Q: What does r2SCAN meta-GGA give for an extra Tl atom in amorphous Pd78Cu6Si16 (relaxed from the largest voids, mean over sites) (remark: a learned potential made the glass)?
A: The Bader partial charge of thallium at rest, not at the saddle point is 0.42 e, the Bader volume of Tl at its equilibrium site is 18.1 Å^3, the Tl magnetic moment at the energy minimum is 0.0 μB and the separation of the thallium atom from its closest neighbor in the relaxed state is 2.68 angstrom.